First-principles data

| crystal | symmetry | method | energy of mixing from CaSnO3 and MgSnO3 in the R-3 structure [meV/atom] |
|---|---|---|---|
| CaMgSn2O6 | R3 | vdW-DF3-opt2 | 11.70 |